{"compound": "triclinic Na6GaP3", "space_group": "P-1", "method": "r2SCAN", "rate of change of the band gap with pressure [meV/GPa]": 132, "theoretical slope of E_g versus the natural logarithm of volume [eV]": -3.71, "theoretical direct band gap deformation potential ∂E_g,dir/∂ln V [eV]": -3.37, "bulk modulus −V(∂P/∂V) [GPa]": 28.2}
{"compound": "orthorhombic KEr2CuSe4", "space_group": "Cmcm", "method": "r2SCAN", "remark": "4f levels left out", "rate of change of the band gap with pressure [meV/GPa]": -38.2, "theoretical slope of E_g versus the natural logarithm of volume [eV]": 1.93, "theoretical direct band gap deformation potential ∂E_g,dir/∂ln V [eV]": 1.35, "bulk modulus −V(∂P/∂V) [GPa]": 50.6}
{"compound": "monoclinic C7H7IO2", "space_group": "P21", "method": "r2SCAN+rVV10", "rate of change of the band gap with pressure [meV/GPa]": -84.3, "theoretical slope of E_g versus the natural logarithm of volume [eV]": 0.82, "theoretical direct band gap deformation potential ∂E_g,dir/∂ln V [eV]": 0.66, "bulk modulus −V(∂P/∂V) [GPa]": 9.7}
{"compound": "Cs2RhAgH6", "space_group": "P-3m1", "method": "r2SCAN", "rate of change of the band gap with pressure [meV/GPa]": 67.6, "theoretical slope of E_g versus the natural logarithm of volume [eV]": -1.30, "theoretical direct band gap deformation potential ∂E_g,dir/∂ln V [eV]": -1.44, "bulk modulus −V(∂P/∂V) [GPa]": 19.2}
{"compound": "orthorhombic SrSnO3 (strontium tin oxide)", "space_group": "Imma", "method": "r2SCAN", "rate of change of the band gap with pressure [meV/GPa]": 68.8, "theoretical slope of E_g versus the natural logarithm of volume [eV]": -11.2, "theoretical direct band gap deformation potential ∂E_g,dir/∂ln V [eV]": -11.2, "bulk modulus −V(∂P/∂V) [GPa]": 162}
{"compound": "hexagonal Ba3MnTi2O9", "space_group": "P63mc", "method": "r2SCAN+U", "rate of change of the band gap with pressure [meV/GPa]": 27.5, "theoretical slope of E_g versus the natural logarithm of volume [eV]": -3.65, "theoretical direct band gap deformation potential ∂E_g,dir/∂ln V [eV]": -3.14, "volume scaling exponent of the magnetic moment": 0.46, "bulk modulus −V(∂P/∂V) [GPa]": 133}
{"compound": "monoclinic Ta2Ru2SbAs", "space_group": "Pm", "method": "r2SCAN", "rate of change of the band gap with pressure [meV/GPa]": -4.7, "theoretical slope of E_g versus the natural logarithm of volume [eV]": 0.92, "theoretical direct band gap deformation potential ∂E_g,dir/∂ln V [eV]": 0.01, "bulk modulus −V(∂P/∂V) [GPa]": 198}
{"compound": "FeGeSbO6", "space_group": "P42nm", "method": "r2SCAN+U", "rate of change of the band gap with pressure [meV/GPa]": 11.5, "theoretical slope of E_g versus the natural logarithm of volume [eV]": -2.53, "theoretical direct band gap deformation potential ∂E_g,dir/∂ln V [eV]": -2.50, "volume scaling exponent of the magnetic moment": 0.02, "bulk modulus −V(∂P/∂V) [GPa]": 219}
{"compound": "Sr3Te4O11", "space_group": "P-1", "method": "r2SCAN", "rate of change of the band gap with pressure [meV/GPa]": -30.0, "theoretical slope of E_g versus the natural logarithm of volume [eV]": 1.15, "theoretical direct band gap deformation potential ∂E_g,dir/∂ln V [eV]": 0.69, "bulk modulus −V(∂P/∂V) [GPa]": 38.4}
{"compound": "orthorhombic Ba5TiN4F2", "space_group": "Amm2", "method": "r2SCAN", "rate of change of the band gap with pressure [meV/GPa]": 26.4, "theoretical slope of E_g versus the natural logarithm of volume [eV]": -1.60, "theoretical direct band gap deformation potential ∂E_g,dir/∂ln V [eV]": -1.71, "bulk modulus −V(∂P/∂V) [GPa]": 60.5}
{"compound": "tetragonal Cs2CuBr7", "space_group": "I4/mmm", "method": "r2SCAN+rVV10", "rate of change of the band gap with pressure [meV/GPa]": -51.5, "theoretical slope of E_g versus the natural logarithm of volume [eV]": 0.86, "theoretical direct band gap deformation potential ∂E_g,dir/∂ln V [eV]": 1.37, "bulk modulus −V(∂P/∂V) [GPa]": 16.7}
{"compound": "triclinic C12H24Br2FeN24O6", "space_group": "P-1", "method": "r2SCAN+rVV10", "rate of change of the band gap with pressure [meV/GPa]": -80.8, "theoretical slope of E_g versus the natural logarithm of volume [eV]": 1.55, "theoretical direct band gap deformation potential ∂E_g,dir/∂ln V [eV]": 1.55, "bulk modulus −V(∂P/∂V) [GPa]": 19.1}
{"compound": "Zn2(PO4)F", "space_group": "C2/c", "method": "r2SCAN", "rate of change of the band gap with pressure [meV/GPa]": 35.3, "theoretical slope of E_g versus the natural logarithm of volume [eV]": -4.65, "theoretical direct band gap deformation potential ∂E_g,dir/∂ln V [eV]": -5.15, "bulk modulus −V(∂P/∂V) [GPa]": 132}
{"compound": "triclinic C16H12O", "space_group": "P-1", "method": "r2SCAN+rVV10", "rate of change of the band gap with pressure [meV/GPa]": -96.7, "theoretical slope of E_g versus the natural logarithm of volume [eV]": 1.09, "theoretical direct band gap deformation potential ∂E_g,dir/∂ln V [eV]": 1.15, "bulk modulus −V(∂P/∂V) [GPa]": 11.2}
{"compound": "β-trilithium tantalate", "method": "r2SCAN", "rate of change of the band gap with pressure [meV/GPa]": -5.6, "theoretical slope of E_g versus the natural logarithm of volume [eV]": 0.57, "theoretical direct band gap deformation potential ∂E_g,dir/∂ln V [eV]": 0.59, "bulk modulus −V(∂P/∂V) [GPa]": 101}
{"compound": "tetragonal CdBeS2", "space_group": "I-42d", "method": "r2SCAN", "rate of change of the band gap with pressure [meV/GPa]": 42.3, "theoretical slope of E_g versus the natural logarithm of volume [eV]": -3.21, "theoretical direct band gap deformation potential ∂E_g,dir/∂ln V [eV]": -3.21, "bulk modulus −V(∂P/∂V) [GPa]": 75.9}
{"compound": "Cu2O(PO4)", "space_group": "Pnnm", "method": "r2SCAN", "rate of change of the band gap with pressure [meV/GPa]": 3.8, "theoretical slope of E_g versus the natural logarithm of volume [eV]": -0.34, "theoretical direct band gap deformation potential ∂E_g,dir/∂ln V [eV]": -1.02, "volume scaling exponent of the magnetic moment": 0.16, "bulk modulus −V(∂P/∂V) [GPa]": 89.2}
{"compound": "triclinic Zn9Mn3(PO4)8", "space_group": "P-1", "method": "r2SCAN+U", "rate of change of the band gap with pressure [meV/GPa]": 16.4, "theoretical slope of E_g versus the natural logarithm of volume [eV]": -1.19, "volume scaling exponent of the magnetic moment": 0.01, "bulk modulus −V(∂P/∂V) [GPa]": 72.3}
{"compound": "monoclinic Ba2HfF8", "space_group": "Cm", "method": "r2SCAN", "rate of change of the band gap with pressure [meV/GPa]": 42.9, "theoretical slope of E_g versus the natural logarithm of volume [eV]": -2.01, "theoretical direct band gap deformation potential ∂E_g,dir/∂ln V [eV]": -2.01, "bulk modulus −V(∂P/∂V) [GPa]": 46.9}
{"compound": "triclinic C12H26Br2CaN6O8", "space_group": "P-1", "method": "r2SCAN+rVV10", "rate of change of the band gap with pressure [meV/GPa]": -73.4, "theoretical slope of E_g versus the natural logarithm of volume [eV]": 1.21, "theoretical direct band gap deformation potential ∂E_g,dir/∂ln V [eV]": 1.16, "bulk modulus −V(∂P/∂V) [GPa]": 16.5}
{"compound": "Ag7Zr6F31", "space_group": "R-3", "method": "r2SCAN", "rate of change of the band gap with pressure [meV/GPa]": -5.6, "theoretical slope of E_g versus the natural logarithm of volume [eV]": 0.50, "theoretical direct band gap deformation potential ∂E_g,dir/∂ln V [eV]": 0.53, "bulk modulus −V(∂P/∂V) [GPa]": 88.1}
{"compound": "tetragonal Cd2TeS", "space_group": "P-4m2", "method": "r2SCAN+rVV10", "rate of change of the band gap with pressure [meV/GPa]": 34.9, "theoretical slope of E_g versus the natural logarithm of volume [eV]": -1.79, "theoretical direct band gap deformation potential ∂E_g,dir/∂ln V [eV]": -1.79, "bulk modulus −V(∂P/∂V) [GPa]": 51.3}
{"compound": "triclinic C16H13N3", "space_group": "P-1", "method": "r2SCAN+rVV10", "rate of change of the band gap with pressure [meV/GPa]": -65.8, "theoretical slope of E_g versus the natural logarithm of volume [eV]": 0.80, "theoretical direct band gap deformation potential ∂E_g,dir/∂ln V [eV]": 0.73, "bulk modulus −V(∂P/∂V) [GPa]": 12.1}
{"compound": "T′-lanthanum copper oxide", "method": "r2SCAN", "rate of change of the band gap with pressure [meV/GPa]": 4.0, "theoretical slope of E_g versus the natural logarithm of volume [eV]": -0.55, "theoretical direct band gap deformation potential ∂E_g,dir/∂ln V [eV]": -0.05, "volume scaling exponent of the magnetic moment": 0.12, "bulk modulus −V(∂P/∂V) [GPa]": 138, "experimental value": "La2CuO4 (Cmce): bulk modulus 114.5 GPa (polycrystal, 298 K, high-density powder samples)"}